Calculated properties

According to DD-PBE0 on HSE06 geometries, an interstitial F atom adjacent to B at the C position in 4H-SiC (4H polytype, quasi-cubic carbon site, +1 charge state, spin-1/2, approximately Cs symmetry) has a total boron spin population of 0.36 electrons, a total carbon spin population of 0.36 electrons, a total fluorine spin population of 0.05 electrons and a total silicon spin population of 0.23 electrons.